Calculated properties

[r2SCAN+rVV10] RaY2O2 (I4/mmm): ΔEf = -2.5 eV/atom
[DFT (r2SCAN)] Cu2CdGeTe3S (Cm): ΔEf = -0.3 eV/atom
[DFT (r2SCAN)] Rh7Te10 (P-1): ΔEf = -0.4 eV/atom
[DFT (r2SCAN)] Ba3Cu2O6 (I4/mmm): ΔEf = -1.9 eV/atom
[r2SCAN+rVV10] thallium indium sulfide-III: ΔEf = -0.5 eV/atom
[hybrid DFT (HSE06)] Sr6LaCr(BO3)6 (R-3): ΔEf = -2.9 eV/atom
[r2SCAN+rVV10] Pb27Ti2RuO33 (P1): ΔEf = -1.4 eV/atom
[r2SCAN+U] BaV3O8 (P2_1/m): ΔEf = -2.7 eV/atom